r2SCAN meta-GGA gives Ca$_2$LiPt (Cm) a lattice constant a of 7.367 Å, a lattice constant b of 4.249 Å, a lattice constant c of 7.478 Å, a density of 4.241 g/cm³, a mean distance to the nearest neighbour of 2.760 Å and a mean distance from Ca to its 6 nearest neighbours of 3.068 Å. HSE06 hybrid DFT gives a neutral titanium interstitial (Ti$_\text{i}$) in In$_2$O$_5$Ti (Cmcm) (32-atom cell) a largest shift of a host atom of 1.317 Å.